Calculations on orthorhombic BaPbHfZrO$_6$ (Pmmm) (-1% uniaxial strain along [010]) with PBEsol yield a computed smallest direct gap of 3.594 eV. With HSE06@PBE, we obtain for a sheet of indium monoselenide a computed band gap of 2.11 eV. With MACE-MPA-0 (machine-learned potential), we obtain for LuYN2 (P4/mmm) a volume of 14.1 Å³/atom. Calculations on wurtzite InSb (P63mc) (+1.5% shear strain between [0001] and [11-20]) with r2SCAN (remark: doubtful: the gap is so narrow that the bands may be crossed or inverted) yield a computed smallest direct gap of 0.066 eV. As measured, unstrained InSb (sphalerite, F-43m) has a band gap of 0.17 eV (300 K, direct).